| Formula | System | Theory | Remark | Standard electrode potential relative to the standard hydrogen electrode (SHE) [V] |
|---|---|---|---|---|
| aqueous half-reaction [PtCl2(OH)2(H2O)2] + 2 e⁻ ⇌ [PtCl2(OH)2]²⁻ + 2 H2O | - | PBE0-D3(BJ)/SMD//B3LYP-D4 with 12 explicit outer waters | the method's mean absolute error on like measurements is 0.19 V | 0.78 |
| aqueous [MoO2Cl2(OH)(H2O)]⁻/[MoOCl2(OH)3]²⁻ couple | - | PBE0-D3(BJ)/SMD//B3LYP-D4 with 12 explicit outer waters | the method's mean absolute error on like measurements is 0.19 V | 0.04 |
| aqueous half-reaction [WOF4(OH)]⁻ + H⁺ + e⁻ → [WOF4(H2O)]⁻ | - | PBE0-D3(BJ)/SMD//B3LYP-D4 with 12 explicit outer waters | the method's mean absolute error on like measurements is 0.19 V | -0.15 |
| half-reaction [As(C6H4O2)(OH)4]⁻(aq) + 2 H⁺(aq) + 2 e⁻ → [AsO(C6H4O2)]⁻(aq) + 3 H2O | ligand, in any protonation state: catecholate | ωB97M-V/SMD//B3LYP-D4 with no outer waters | this method missed its lab check; the method's mean absolute error on like measurements is 0.49 V | 0.48 |
| the aqueous half-reaction [Ce(H3SiO4)(H2O)7]³⁺ + e⁻ ⇌ [Ce(H3SiO4)(H2O)7]²⁺ | ligand, in any protonation state: silicate | r2SCAN-D4/SMD//B3LYP-D4 with 12 explicit outer waters | the method's mean absolute error on like measurements is 0.30 V; Ce's f orbital was held fixed, which can move it by several kJ/mol | 0.98 |
| aqueous half-reaction [Ni(H2O2)(O2)(H2O)4]⁺ + e⁻ ⇌ [Ni(HO2)2(H2O)4] | ligand, in any protonation state: peroxide | LC-ωPBE-D3(BJ)/SMD//B3LYP-D4 with no outer waters and a literature proton hydration energy | the same calculation in ωB97M-V/SMD missed its lab check; the method's mean absolute error on like measurements is 0.44 V; a ligand is largely a radical, so the oxidation state is only formal | 0.06 |
| cathodic half-reaction [PtCl2(OH)4]²⁻ + 2 H⁺ + 2 e⁻ → [PtCl2(OH)2]²⁻ + 2 H2O in aqueous medium | - | ωB97M-V/SMD//B3LYP-D4 with 12 explicit outer waters plus a DLPNO-CCSD(T) correction found without them | the method's mean absolute error on like measurements is 0.08 V | 0.97 |
| the aqueous half-reaction [Cu(C2H3O2)3(H2O)2]⁻ + e⁻ ⇌ [Cu(C2H3O2)3]²⁻ + 2 H2O | ligand, in any protonation state: acetate | PBE0-D3(BJ)/SMD//B3LYP-D4 with no outer waters and a literature proton hydration energy | the same calculation in ωB97M-V/SMD missed its lab check; the method's mean absolute error on like measurements is 0.38 V | -0.37 |